Task: estimate the HSE06 result for interstitial H (charge 0; as H on metal; nearest metals Zn at 1.7 Å, Zn at 1.8 Å, Ga at 2.9 Å, Ga at 3.0 Å and In at 3.1 Å) in amorphous multicomponent oxide with In, Ga and Zn cations in a mole ratio of 1:4:1 (remark: not checked against measurements; a learned potential made the glass; the structure isn't a minimum in HSE06).
Answer: energy relative to the mean of the two neighbouring charge states (positive if this form is never stable, counting only the hydride at -1) 2.08 eV